Within MGGAC, C5H8N4O4 in #9 (at a pressure of 4 GPa) is found to have a mean electron effective mass of 3.40 electron masses. Within DFT (LDA), RbZnCO3F in #187 is found to have a mean electron effective mass of 0.37 electron masses. Within DFT-PBEsol, Pb5ZnSTe5 in #156 is found to have a mean electron effective mass of 0.41 electron masses. ordered In0.2Al0.8P0.4As0.6 in #44 (in the unit cell of InGa4P2As3) was studied in OFR2, where its mean electron effective mass equals 0.35 electron masses.